{"formula": "interstitial C close to the interfaces between SiO2 and both polar basal faces of 4H-SiC (model 3)", "case": "4.8 Å past interface 1 into amorphous SiO2 on the 4H-SiC(0001) Si face, bonds to 1 O and 1 Si when charged +2, to 1 O and 2 Si when charged -2", "xc": "HSE", "remark": "one site in one model; includes a wider rearrangement of the stack; the defect moves or rebonds away from this site; its depth differs with its charge; this method missed its lab check", "effective correlation energy U (charge +1) [eV]": -0.94, "effective correlation energy U (charge 0) [eV]": 3.50}
{"formula": "amorphous ternary oxide containing gallium and zinc in a mole ratio of 2 to 1", "case": "O atom (bonded to 3 Ga and 1 Zn; 2.70 Å from the defect) at an O vacancy (charge 0; the missing O was bonded to 3 Ga; nearest metals Ga at 1.5 Å, Ga at 1.9 Å, Ga at 2.2 Å, Ga at 3.1 Å and Zn at 3.4 Å)", "xc": "r²SCAN", "remark": "not checked against measurements; a learned potential made the glass; includes a lasting rearrangement of the glass; with the core hole its sign may differ", "initial-state O 1s binding-energy shift (relative to its element's mean in the defect-free film) [eV]": -0.22, "initial-state O 1s binding-energy shift (relative to the same atom without the defect) [eV]": -0.34}
{"formula": "α-cristobalite SiO2(101) with 4.9 single silanols per nm²", "case": "reaction O-GaEt2* + O3 → O-GaEt(CH2CH2-OOOH)* (oxidant's insertion; following O-H* + GaEt3 → O-GaEt2* + C2H6; the grafted Ga is bonded to one O and one OH of the surface), 1.63 nm² cell", "xc": "r2SCAN+rVV10", "zero-point correction to the transition-state energy (relative to the separated reactants) [eV]": -0.11, "zero-point correction to the reaction energy (from the separated reactants to the product) [eV]": 0.15}
{"formula": "Al vacancy near the SiO2/Al0.25Ga0.75N interface, polar faces of Al0.25Ga0.75N", "case": "d = 5.8 Å from interface 1 on the Al0.25Ga0.75N side, metal-polar Al0.25Ga0.75N (0001) contacting SiO2, 4×N coordination", "xc": "r²SCAN", "remark": "one site in one model; a metastable level in HSE06; a broken-symmetry spin state; the same calculation in HSE06 missed its lab check", "transition level above valence band of Al0.25Ga0.75N (+1/0) [eV]": 0.26}
{"formula": "fluorinated bixbyite In2O3(111), F areal density 3.4 × 10¹⁴ cm⁻²", "case": "reaction In(OH)2* + F* → In vacancy + InF(OH)2(g) at a top In atom (originally bonded to 3 O and 3 F), 1.78 nm² supercell", "xc": "HSE06-D3(BJ)//r2SCAN+rVV10", "remark": "not checked against measurements", "desorption energy of the etch product [eV]": 6.38}
{"formula": "monoclinic ZrO2", "case": "Ga_Zr–v_O complex, charge state 0, total spin 1/2, O site with CN = 3 (avg. O–Zr 2.09 Å), point group ≈ C1", "xc": "r2SCAN on HSE06 geometries", "remark": "this charge is never the stable one", "net spin on all the Ga atoms [electrons]": 0.11, "net spin on all the O atoms [electrons]": 0.34, "net spin on all the Zr atoms [electrons]": 0.55}
{"formula": "COH adsorbed on Si-terminated HfSi(210) (axes b < c < a)", "xc": "rev-vdW-DF2", "net Bader charge on the adsorbate [e]": -1.46, "work function change on adsorption (one adsorbate per 1.07 nm²) [eV]": -0.10, "highest harmonic wavenumber of the adsorbate [cm-1]": 3497}
{"formula": "gaseous RhClBr", "case": "name: bromochlororhodium", "xc": "G0W0@ωB97X-D3(BJ)//ωB97X-D3(BJ)", "remark": "not checked against measurements", "binding energy of occupied level 1 (counted from the highest, with levels of like energy grouped) [eV]": 10.4, "binding energy of occupied level 2 (counted from the highest, with levels of like energy grouped) [eV]": 10.5, "binding energy of occupied level 3 (counted from the highest, with levels of like energy grouped) [eV]": 10.8, "binding energy of occupied level 4 (counted from the highest, with levels of like energy grouped) [eV]": 11.8, "binding energy of occupied level 5 (counted from the highest, with levels of like energy grouped) [eV]": 11.8, "binding energy of occupied level 6 (counted from the highest, with levels of like energy grouped) [eV]": 12.0}
{"formula": "HfZrO4", "sg": "P21", "case": "interstitial Au, an ordered alloy", "xc": "DD-RSH-CAM", "remark": "a lower state may be missing; the carriers may be the host's own; a further charge may be stable; this method missed its lab check", "lowest stable charge [e]": -1}
{"formula": "amorphous In-Zn oxide (In:Zn = 5:1)", "case": "In atom (bonded to 6 O at 2.04 to 2.49 Å), defect-free, quenched sample 7", "xc": "r²SCAN", "remark": "such values missed their lab check, which had only other elements; a learned potential made the glass", "quadrupole coupling C_Q of ¹¹⁵In [MHz]": -292, "field-gradient asymmetry η": 0.83}
{"formula": "amorphous In-Ga-Zn oxide (In:Ga:Zn = 1:3:6)", "case": "O atom (bonded to 1 Ga and 2 Zn at 1.80 to 1.95 Å), defect-free, quenched sample 8", "xc": "HSE06 on r2SCAN geometries", "remark": "such values missed their lab check; a learned potential made the glass; the sign means little, as η is near 1", "quadrupole coupling C_Q of ¹⁷O [MHz]": -3.30}
{"formula": "polar orthorhombic (Pca21) HfO2 with Al on 6.25% of the cation sites and H on 3.12% of the anion sites", "case": "zero stress, single Hf30Al2O62H2 SQS cell, homogeneous polarization switching with polar and spacer layers interchanged", "xc": "r²SCAN", "remark": "not checked against measurements", "energy of the reversed state relative to the start, with the dopants left in place [meV per formula unit]": 35.7, "spontaneous polarization (half the charge switched along c) [μC/cm²]": 45.5}
{"formula": "ZnSe", "case": "H_i, charge -1, atom: Se with 4 Zn at 2.42 to 2.90 Å, 4.7 Å from the defect", "xc": "r2SCAN ΔSCF", "remark": "such values missed their lab check, which had only other elements", "core-level Se 3d binding-energy shift (relative to the perfect crystal) [eV]": -0.66, "initial-state part of the Se 3d shift (relative to the perfect crystal) [eV]": -0.64, "final-state (screening) part of the Se 3d shift (relative to the perfect crystal) [eV]": -0.02}
{"formula": "interstitial hydrogen in amorphous SnO2", "case": "156-atom model no. 6, EF = E_CBM, chemical potential from ½H2", "xc": "HISS", "remark": "a learned potential made the glass; the activation energy is too high, to judge by measurements on In-Ga-Zn oxides", "lowest formation energy plus long-range migration barrier (charge +1) [eV]": -0.16}
{"formula": "amorphous phase of In-Ga-Zn-O with 5:1:3 cation stoichiometry", "case": "O atom (bonded to 2 In and 2 Zn; 3.72 Å from the defect) at an O vacancy (charge +2; the missing O was bonded to 2 In and 2 Zn; nearest metals In at 2.1 Å, Zn at 2.4 Å, In at 2.6 Å, Zn at 2.8 Å and Zn at 2.8 Å)", "xc": "r²SCAN", "remark": "not checked against measurements; a learned potential made the glass; includes a lasting rearrangement of the glass; without the cell's charged background, about 0.2 eV higher per unit of positive charge; with the core hole its sign may differ", "initial-state O 1s binding-energy shift (relative to its element's mean in the defect-free film) [eV]": 0.32, "initial-state O 1s binding-energy shift (relative to the same atom without the defect) [eV]": 0.19}
{"formula": "amorphous ternary oxide containing gallium and zinc in a mole ratio of 5 to 1", "case": "Ga atom (neighbours O at 1.94, 1.95, 2.06 and 2.12 Å; H at 1.53 Å; nearest metal Ga at 3.06 Å; 1.53 Å from the defect) at an O vacancy holding two H (charge 0; as two H on metals; the missing O was bonded to 3 Ga; nearest metals Ga at 1.9 Å, Ga at 2.1 Å, Ga at 2.6 Å, Ga at 3.0 Å and Ga at 3.4 Å)", "xc": "LAK on r2SCAN geometries", "remark": "such values missed their lab check; a learned potential made the glass", "quadrupole coupling C_Q of ⁷¹Ga [MHz]": -26.3, "field-gradient asymmetry η": 0.82}
{"formula": "beta-ZrF4 (100)", "case": "ligand transfer F* + GaCl3 → Cl* + GaFCl2, which hands Cl to a top Zr atom (originally bonded to 6 F), 1.54 nm² supercell", "xc": "rev-vdW-DF2//r2SCAN+rVV10", "remark": "not checked against measurements", "adsorption energy before reaction (negative if bound) [eV]": -0.93, "reaction energy (from the separated reactants to the separated products) [eV]": 0.62, "reaction energy (from the separated reactants to the adsorbed products, before desorption) [eV]": -0.51, "desorption energy of the gaseous product [eV]": 1.13}
{"formula": "4H-SiC", "case": "Mo_Si, 4H polytype, charge 0, spin 1, on the quasi-cubic site of Si, about C3v symmetry, nucleus: Mo with 4 C at 2.02 to 2.07 Å, part of the defect and with the most spin", "xc": "HSE", "remark": "transition-metal guests' couplings missed their lab check; the orbital term is left out, and may be large", "principal ⁹⁵Mo hyperfine value (smallest in size) [MHz]": 49.8, "principal ⁹⁵Mo hyperfine value (middle in size) [MHz]": 61.2, "principal ⁹⁵Mo hyperfine value (largest in size) [MHz]": 61.2, "core-polarization part of the isotropic ⁹⁵Mo hyperfine coupling [MHz]": 15.0}
{"formula": "Al2Pt", "sg": "Fm-3m", "case": "sulfur diffusing interstitially, host Pt pushed off its site and replaced by S in the relaxed initial state", "xc": "PBEsol on rescaled r2SCAN geometries", "remark": "not checked against measurements; the lowest interstitial has a host atom off its site, which may take a high barrier to reach; in the undisturbed crystal it would dissolve less, bind to vacancies much more strongly and perhaps move faster", "migration barrier for diffusion in three dimensions (without zero-point energy) [eV]": 2.33, "migration barrier for diffusion in three dimensions (with zero-point energy from r2SCAN) [eV]": 2.34}
{"formula": "trisilylamine adsorbed on aminated monoclinic HfO2(001), with 3.8 bridging NH2 and 3.8 bridging OH per nm²", "case": "coverage 0.95 per nm², intact", "xc": "r2SCAN+rVV10", "remark": "the surface is metastable, as it has a lower form", "shortest bond from adsorbate H to surface Hf [Å]": 2.01, "shortest bond from adsorbate Si to surface O [Å]": 1.73, "largest change in Si-H bond length on adsorption [Å]": 0.245, "largest change in Si-N bond length on adsorption [Å]": 0.100}
{"formula": "dimerized Si(100) (2×1) with a monolayer of H, one on each dimer atom", "case": "C atom (in C8H18N2Ni; bonded to 3 H and C; C-C 1.52 Å; one of 4 alike) of the adsorbed product of the step Si-H* + Ni(iPr-amd)2 → Si-Ni(iPr-amd)* + HiPr-amd (iPr-amd = N,N'-diisopropylacetamidinato), adsorbed at a surface density of 0.85 × 10¹⁴ per cm²", "xc": "HSE06 ΔSCF on r2SCAN+rVV10 geometries", "remark": "not checked against measurements; the product may have lower forms", "core-level C 1s binding-energy shift (relative to C bonded to 4 H in gaseous CH4) [eV]": -1.29}
{"formula": "bare cubic TaN(100), distorted", "case": "reaction MoO2Cl* → MoO2* + Cl* (further dissociation; following MoO2Cl2 → MoO2Cl* + Cl*; the grafted Mo is bonded to one N and one Ta of the surface), 1.54 nm² supercell", "xc": "r2SCAN+rVV10", "remark": "its electronic state is in doubt; other bonds change too; the ideal slab's distortion is peculiar to this cell; the saddle covers only a later part of the step; the saddle may be that of another motion; the starting surface has a lower form", "zero-point correction to the activation barrier (from the start of the path) [eV]": 0.00}
{"formula": "Ir", "sg": "Fm-3m", "case": "calcium diffusing by the vacancy mechanism, occupying the Ir lattice site, associated with a missing Ir atom", "xc": "PBEsol on r2SCAN geometries", "remark": "not checked against measurements", "migration barrier (in all three dimensions) [eV]": 2.62, "top of the highest hop in which the guest moves (above the lowest guest-vacancy pair) [eV]": 0.66, "solute-vacancy binding energy (positive if they attract) [eV]": 0.29}
{"formula": "gaseous Mg(iPr)2", "case": "name: diisopropylmagnesium", "xc": "ωB97M-V//ωB97X-D3(BJ)", "C 2p share of the orbital emptied by vertical ionization [%]": 75, "H 1s share of the orbital emptied by vertical ionization [%]": 15, "C 2s share of the orbital emptied by vertical ionization [%]": 6, "share of the orbital emptied by vertical ionization that lies outside the free atoms' occupied shells [%]": 4, "root-mean-square radius of the orbital emptied by vertical ionization [Å]": 2.5}